Simulation summary

crystal	space group	method	magnetic moment [μB/atom]
FeTi₂Si₂ (iron titanium silicide)	P4/mbm, #127	HSE	0.40